DFT results

Mg<sub>2</sub>Ga in R32, neutral Mg monovacancy (V<sub>Mg</sub>) (next to 6 Ga and 6 Mg), 24-atom supercell
functional: r2SCAN+D3(BJ)-ATM
electronic density of states near the Fermi level (within about 0.4 eV): 0.374 states/eV per atom

Ru<sub>3</sub>IrCo<sub>3</sub> in P3m1, Mn-for-Ru substitution (Mn<sub>Ru</sub>) (site 6 of 6), 16.7% Mn substitution
functional: DFT (r2SCAN)
electronic density of states near the Fermi level (within about 0.4 eV): 0.921 states/eV per atom
spin polarization near E<sub>F</sub>: -12.89 %
net spin magnetic moment per cell: 13.26 μ_B
largest atomic spin magnetic moment: 3.039 μ_B

Hf<sub>2</sub>TiNi in P4/mmm
functional: DFT (LDA)
electronic density of states near the Fermi level (within about 0.4 eV): 1.085 states/eV per atom

TiTaO<sub>4</sub> in P2/c, (0 1 0) facet, 5.6 Å thick film
functional: r2SCAN+D3(BJ)-ATM
remark: doubtful: it includes the strain energy of another functional's geometry
surface energy: 1.12 J m⁻²

Pt5Ag in P4/mmm, neutral Pt vacancy (site 1 of 3), 24-atom cell
functional: HISS
electronic density of states near the Fermi level (within about 0.4 eV): 0.622 states/eV per atom

HgB<sub>2</sub>C<sub>8</sub>N<sub>8</sub> in P-3m1, two-dimensional (2D) nanosheet, 2 ML
functional: HSE12+SOC
EA: 4.36 eV

InS<sub>2</sub> in C2/m
functional: r2SCAN50
computed energy gap: 3.77 eV

2H-SnS2 in P-3m1
functional: HSE06+D3(BJ)
computed widest DOS gap near the Fermi level E<sub>F</sub>: 2.345 eV
computed highest occupied to lowest unoccupied eigenvalue gap: 2.345 eV
lab value: band gap = 2.3 eV (hexagonal)

LaYSc6 in P-6m2
functional: DFT (r2SCAN)
lattice parameter along the a axis: 6.872 Å
c lattice constant: 5.366 Å

LaNi<sub>2</sub>GeN in C2/c, neutral Ge monovacancy (V<sub>Ge</sub>), 30-atom supercell
functional: DFT (r2SCAN)
average outward displacement of the defect's nearest neighbors: 0.166 Å
maximum host-atom displacement: 0.181 Å

AcCuTeO<sub>6</sub> in P312, neutral O monovacancy (V<sub>O</sub>), 27-atom supercell
functional: r2SCAN+D3(BJ)-ATM
net spin magnetic moment per cell: 4 μ_B
largest atomic spin magnetic moment: 1.036 μ_B

rock-salt TaC in Fm-3m, neutral C vacancy, 32-atom cell, C-rich
functional: DFT (r2SCAN)
remark: doubtful
ΔE<sub>f</sub>: 0.83 eV

Sr2Pt4Zn3Ga in C222, Au substituting for Zn (4-fold site), 1 in 9
functional: hybrid DFT (HSE06)
substitutional energy: 0.72 eV

ZrPtIn in F-43m, (1 1 0) facet, 4.5 Å thick film
functional: hybrid DFT (HSE06)
electron work function: 4.31 eV

Fr<sub>3</sub>Cu<sub>2</sub>AgSb<sub>2</sub> in C2/m
functional: r2SCAN+SOC
hole effective mass (harmonic mean over directions): 0.839 m_e

La<sub>6</sub>Ag<sub>5</sub>Al in Cmmm
functional: DFT-PBEsol
bulk modulus: 56 GPa

SrNb6Sn6 in P6/mmm, neutral Nb vacancy, 26-atom cell, from the pure elements
functional: r2SCAN-L
remark: doubtful: it includes the strain energy of another functional's geometry
ΔE<sub>f</sub>: 2.00 eV

InSbSe3 in P3m1, sheet, 1 layer
functional: HLE17
remark: doubtful
EA: 5.65 eV

akimotoite (MgSiO3) in R-3, Au substituting for Si, 1 in 8
functional: MACE-MPA-0 (machine-learned potential)
remark: doubtful
substitutional energy: 9.71 eV

Zr<sub>2</sub>TiAu in P4/mmm, (1 1 0) facet, 8.8 Å thick film
functional: BEEF-vdW
electron work function: 4.03 eV

orthorhombic Cu<sub>2</sub>GeSe<sub>3</sub> in Imm2, Ru-for-Cu substitution (Ru<sub>Cu</sub>), on 1 of 10 sublattice sites
functional: hybrid DFT (HSE06)
substitutional energy: 2.00 eV

Sc<sub>5</sub>Co<sub>4</sub>Pd in P4/mmm, (1 1 0) facet, 4.3 Å thick film
functional: DFT (r2SCAN)
electronic density of states near the Fermi level (within about 0.2 eV): 1.007 states/eV per atom

CoCu<sub>5</sub>Al in I4mm
functional: DFT-PBEsol
remark: without LO-TO splitting
maximum zone-center phonon frequency (no LO-TO splitting): 302 1/cm

tetragonal YNbO4 in I41/a, (001) surface, 10.9 Å film
functional: HSE12
EA: 2.83 eV